formula	system	theory	remark	highest filled level relative to the polar Pca21 phase's (aligned at the anions) [eV]	lowest empty level relative to the polar Pca21 phase's (aligned at the anions) [eV]
antipolar orthorhombic (Pbca) ZrO2 with Sc on 3.12% of the cation sites and Nb on 3.12% of the cation sites	stress-free, one quasi-random Zr30ScNbO64 cell	HSE06 on r2SCAN+rVV10 geometries	not checked against measurements	-0.12	-0.06